DFT results

According to LAK ΔSCF on r2SCAN geometries, a Zn atom (neighbours O at 1.90, 1.97 and 2.03 Å; H at 1.71 Å; nearest metal Ga at 2.93 Å; 1.71 Å from the defect) at an O vacancy holding two H (charge 0; as two H on metals; the missing O was bonded to 2 In, 1 Ga and 1 Zn; nearest metals In at 2.1 Å, Zn at 2.2 Å, Ga at 2.3 Å, In at 2.6 Å and Zn at 3.0 Å) in InGaZnO4 with an amorphous structure (remark: not checked against measurements; a learned potential made the glass) has a zinc 2p core-level binding energy minus its mean value in the film without defects of 0.20 eV.
According to HSE06 ΔSCF on r2SCAN geometries, a Zn atom (with a share of the trapped electrons; neighbours O at 2.01, 2.02 and 2.04 Å; nearest metal Zn at 2.55 Å; 1.87 Å from the defect) at an O vacancy (charge 0; the missing O was bonded to 4 Zn; nearest metals Zn at 1.7 Å, Zn at 1.9 Å, Zn at 1.9 Å, Zn at 3.0 Å and In at 3.4 Å) in amorphous 1:1:4 indium-gallium-zinc oxide (remark: not checked against measurements; a learned potential made the glass) has a zinc 2p core-level binding energy minus its mean value in the film without defects of -0.20 eV.
According to LAK ΔSCF on r2SCAN geometries, a Zn atom (with a share of the trapped electrons; neighbours O at 1.94 and 2.10 Å; nearest metal Zn at 2.40 Å; 4.4 Å from the defect) at an O vacancy holding one H (charge -1; as H on metal; the missing O was bonded to 2 In and 2 Zn; nearest metals Zn at 1.8 Å, In at 2.0 Å, In at 2.3 Å, Zn at 2.4 Å and Zn at 3.3 Å) in In-Zn-O in the amorphous phase (In:Zn at. ratio 1:3) (remark: not checked against measurements; a learned potential made the glass; it may ionize in a larger cell; metals trap two of the electrons, and in HSE06 such forms are almost never as stable as charge +1; without the cell's charged background, about 0.2 eV higher per unit of positive charge) has a zinc 2p core-level binding energy minus its mean value in the film without defects of 0.20 eV.
At the LAK ΔSCF on r2SCAN geometries level, the metal atom (of those within 4 Å) whose 1s level changes most at an O vacancy (charge +2) in amorphous In-Ga-Zn oxide (In:Ga:Zn = 4:2:3) (remark: not checked against measurements; a learned potential made the glass; without the cell's charged background, about 0.2 eV higher per unit of positive charge; some sites aren't minima in HSE06; some sites include a lasting rearrangement of the glass) shows a Zn 2p XPS binding-energy shift from the element's average in the defect-free film (mean over 11 Zn-occupied sites) of 0.49 eV, a lower end of the range of Zn 2p binding-energy shifts ΔEb at 11 Zn sites (zero at the Zn mean of the film without defects) of -0.23 eV, a Zn 2p core-level binding energy shift relative to the Zn average in the defect-free film (maximum over 11 sites where the atom is Zn) of 1.15 eV, a Zn 2p ⟨ΔEb⟩ over the 3 sites with bonds to 3 O (zero at the mean Zn binding energy of the film without defects) of 0.60 eV and a Zn 2p ⟨ΔEb⟩ over the 8 sites with bonds to 4 O (zero at the mean Zn binding energy of the film without defects) of 0.44 eV.
At the r2SCAN ΔSCF level, a Zn atom (neighbours O at 2.04, 2.06, 2.17 and 2.21 Å; H at 1.65 Å; nearest metal Zn at 2.96 Å; 1.65 Å from the defect) at interstitial H (charge -1; as H on metal; nearest metals Zn at 1.7 Å, Zn at 1.8 Å, In at 2.8 Å, Zn at 2.9 Å and Zn at 3.1 Å) in In-Zn-O in the amorphous phase (In:Zn at. ratio 1:1) (remark: not checked against measurements; a learned potential made the glass; usually not the lowest form at this charge; without the cell's charged background, about 0.2 eV higher per unit of positive charge) shows a zinc 2p core-level binding energy minus its mean value in the film without defects of -0.07 eV.